Q: What does GFN1-xTB (tight binding) give for tetragonal InB₃N₄ (P4̄m2, #115)?
A: The Voigt–Reuss–Hill shear modulus is 156.1 GPa, the isotropic Young's modulus in the Voigt–Reuss–Hill (VRH) scheme is 386.6 GPa, the elastic modulus C11 is 652.4 GPa, the elastic modulus C12 is 82.71 GPa and the elastic modulus C13 is 120.8 GPa.

Task: estimate the SCAN result for GeSb2S4 (R-3m).
Answer: calculated E_g 0.6 eV

Q: What does r²SCAN give for Mg5CdO6 (Amm2)?
A: The theoretical density is 3.871 g/cm³, the average nearest-neighbor distance is 2.015 Å, the lattice parameter a is 4.314 Å, the cell parameter along the b axis is 3.523 Å, the lattice parameter c is 18.63 Å and the mean distance between the cadmium site and the 5 closest atoms is 2.191 Å.

Q: What does r²SCAN give for monoclinic RbNaMgO₂ (C2/c, #15) ((001) biaxial strain, ε_∥ = +3%, ε_⊥ = 0)?
A: The calculated E_g is 3.1 eV.